Mo(110), with half a layer of O in threefold hollows (2×1), adsorbed product of the step MeOH → OMe* + H* (MeOH dissociates at a bond to H), coverage 0.89 per nm² by r2SCAN on r2SCAN+rVV10 geometries (remark: the product may have lower forms) => work function with the adsorbate 4.69 eV
bare W(110), reacted HCl (split into Cl (on W) and H (on W)), coverage 0.88 per nm² by r2SCAN on r2SCAN+rVV10 geometries (remark: other products may be lower) => work function with the adsorbate 4.74 eV
Ru(0001) slab with an ordered (2×2) overlayer of O adatoms in threefold hcp positions (¼ monolayer), reacted GeH4 (split into GeH3 (on Ru) and H (on Ru)), coverage 0.99 per nm² by r2SCAN on r2SCAN+rVV10 geometries (remark: other products may be lower) => work function with the adsorbate 5.02 eV
clean Ir(111), adsorbed product of the step SiHMe3 → SiMe3* + H*, coverage 0.98 per nm² by r2SCAN on r2SCAN+rVV10 geometries (remark: the product may have lower forms) => work function with the adsorbate 5.10 eV
clean Rh(111), reacted dicobalt hexacarbonyl tert-butylacetylene (split into C10H10Co2O4 (on Rh) and 2 × CO (on Rh)), coverage 1.01 per nm² by r2SCAN on r2SCAN+rVV10 geometries (remark: other products may be lower) => work function with the adsorbate 5.54 eV
bare RuAl(110), intact adsorbed AlHMe2, coverage 1.00 per nm² by r2SCAN on r2SCAN+rVV10 geometries (remark: partly dissociated, with a bond stretched by over 18%; at best metastable, as a reacted form is lower) => work function with the adsorbate 4.89 eV
bare CoSi2(111), ending in a Si-Co-Si trilayer, reacted H2 (split into 2 × H (on Co and Si)), coverage 0.91 per nm² by r2SCAN on r2SCAN+rVV10 geometries (remark: other products may be lower) => work function with the adsorbate 5.15 eV
pristine (010) facet of Pnma NiSi (smallest lattice constant b), intact adsorbed MoO2Cl2, coverage 0.89 per nm² by r2SCAN on r2SCAN+rVV10 geometries (remark: the thin slab distorts; the surface is metastable, as it has a lower form) => work function with the adsorbate 5.00 eV